Computed values

Cs2PuBr5Cl (Cm, No. 8) / HSE06+SOC (remark: doubtful: it includes the strain energy of another functional's geometry) / alloy formation enthalpy from the P-3m1 parent compounds Cs2PuCl6 and Cs2PuBr6 1.602 meV per atom
Cs2PuBrCl5 (Cm) / HSE06 hybrid DFT (remark: doubtful: it includes the strain energy of another functional's geometry) / alloy formation enthalpy from the P-3m1 parent compounds Cs2PuCl6 and Cs2PuBr6 1.812 meV per atom